Simulation summary

[DFT (r2SCAN)] Zn4SSeTe2 (I-4), neutral Te vacancy defect (site 1 of 2), periodic cell with 32 atoms: average nearest-neighbor outward relaxation at the defect site = -0.130 Å, maximum host-atom displacement = 1.299 Å
[DFT (r2SCAN)] Zn4Mg3O7 (Imm2), neutral Zn vacancy defect (site 2 of 2), periodic cell with 28 atoms: average nearest-neighbor outward relaxation at the defect site = 0.222 Å, maximum host-atom displacement = 0.272 Å
[DFT (r2SCAN)] In2CuNiPd (P3m1), neutral Ni vacancy defect, periodic cell with 30 atoms: average nearest-neighbor outward relaxation at the defect site = -0.028 Å, maximum host-atom displacement = 0.165 Å
[DFT (r2SCAN)] FeNb4P (P4/mcc), neutral P-on-Fe antisite, periodic cell with 24 atoms: average nearest-neighbor outward relaxation at the defect site = 0.021 Å, maximum host-atom displacement = 0.034 Å
[DFT (r2SCAN)] SrCa8Pd6 (R-3), neutral Pd vacancy, 30-atom cell: average nearest-neighbor outward relaxation at the defect site = 0.056 Å, maximum host-atom displacement = 0.336 Å
[DFT (r2SCAN)] shandite (Pb2Ni3S2), neutral S vacancy defect, periodic cell with 28 atoms: average nearest-neighbor outward relaxation at the defect site = -0.058 Å, maximum host-atom displacement = 0.248 Å
[hybrid DFT (HSE06)] Cd8S6SeTe (R3m), neutral S vacancy defect (site 6 of 6), periodic cell with 48 atoms: average nearest-neighbor outward relaxation at the defect site = -0.221 Å, maximum host-atom displacement = 0.683 Å
[DFT (r2SCAN)] ScNa2KI6 (R3), neutral I vacancy defect (site 1 of 2), periodic cell with 30 atoms: average nearest-neighbor outward relaxation at the defect site = 0.696 Å, maximum host-atom displacement = 2.663 Å